DFT results

Crystal  Space group  Theory  Remark  Energy of mixing from ZrTiO4 and ZrSiO4 in the Pmn21 structure [meV/atom]
Zr2TiSiO8  Pm  GGA-PBEsol  doubtful: the cell and its end members may not have kept one structure  0.827